compound & case & method & WBI of the Ge–Ge bond to the leaving group & charge of the central Ge in Knizia's intrinsic atomic orbital scheme [e] & net atomic charge of the leaving Ge from IAO population analysis [e] \\
\hline
the first intermediate in the aqueous cleavage of the Ge-Ge bond of GeH(OH)2-GeH3 (a cluster model of germanium) by water (helped by NH3) & 3 further explicit waters, etchant at 1 mol/L, associative path; at this point: adduct & ωB97M-V/SMD//B3LYP-D4 & 0.92 & 1.04 & 0.21 \\
first transition state in the aqueous oxidation of the Ge-Ge bond of Ge(OH)F2-GeH3 (a cluster model of germanium) by HO2⁻ & 3 further explicit waters, etchant at 1 mol/L, multistep oxidation; at this point: Ge-O forms and Ge-Ge breaks & ωB97M-V/SMD//B3LYP-D4 & 0.89 & 1.44 & 0.31 \\